[r2SCAN meta-GGA] yttrium tin nitride Y₂SnN (R3̄m), V_Sn (q = 0), 28-atom cell, from the pure elements: E_f = 2.11 eV
[HSE06 hybrid DFT] CoAgCu₂ intermetallic (R3m), (112̄0) face, 5.2 Å film: density of states N(E) averaged over approximately E_F ± 0.2 eV = 0.296 states/eV per atom, spin polarization around the Fermi energy = -16.16 %, maximum spin magnetic moment on a single atom = 2.061 μB
[HSE06 hybrid DFT] SrCaCo₄GaB₃ (C2) (remark: doubtful: it includes the strain energy of another functional's geometry): heat of formation = 0.04 eV per atom
[HSE06 hybrid DFT] thorium nickel silicide ThNiSi (I4₁md), (110) face, 5.7 Å film: workfunction = 3.48 eV
[BEEF-vdW] manganese copper germanide Mn₃Cu₄Ge₂ (P6̄2m), As_Ge, 1 in 6 (remark: doubtful): total magnetic moment per cell = 28.71 μB
[r2SCAN+rVV10] BaMg₂Sn₂ intermetallic (P4/nmm), (100) face, 4.9 Å film: surface energy γ = 0.80 J/m2
[r2SCAN meta-GGA] TiAuAl intermetallic (P6₃/mmc), (112̄0) face, 4.4 Å film: density of states N(E) averaged over approximately E_F ± 0.2 eV = 1.129 states/eV per atom
[mBEEF] V₃W₅ intermetallic (Im3̄m) (remark: doubtful: it includes the strain energy of another functional's geometry): heat of formation = -0.12 eV per atom
[HSE06 hybrid DFT] BeTlSbCl₆ (P3), two-dimensional crystal, 1 layer: calculated E_g (direct) = 4.085 eV
[r2SCAN meta-GGA] Cu₄Rh₂Ti₅Al intermetallic (I4mm): density of states N(E) averaged over approximately E_F ± 0.4 eV = 0.702 states/eV per atom, spin polarization around the Fermi energy = 11.99 %, maximum spin magnetic moment on a single atom = 0.835 μB
[HSE06 hybrid DFT] calcium ruthenium cobalt germanide Ca₂Ru₃CoGe₄ (P4̄m2), Os_Ru (site 1 of 3), 1 in 9: ΔE_sub = 0.76 eV
[DFT (PBEsol)] Co₂Pt₅Ni₃ intermetallic (C2/m): density of states N(E) averaged over approximately E_F ± 0.2 eV = 1.251 states/eV per atom, spin polarization around the Fermi energy = -56.15 %, arithmetic mean of the Voigt and Reuss shear moduli = 115.0 GPa, Hill Young's modulus E_H = 299.8 GPa, maximum spin magnetic moment on a single atom = 1.949 μB, ν (Hill average) = 0.303